First-principles data

(1 0 0)-oriented AlFeLa2O6 surface (I4/m), 8.1 Å film / GGA-PBEsol (remark: not the ground state) / surface energy σ 1.07 J/m²
Ta8V (I4/mmm), Hf substituting for Ta (14-fold site), 1 in 24 / r²SCAN / D(E) averaged from about 0.4 eV below to about 0.4 eV above EF 1.369 states/eV per atom